Simulation summary

TM predicts that monoclinic Fe2PdMn6 (#12) (remark: not the ground state; doubtful) has a net magnetic moment μ of 0.18 μB/atom.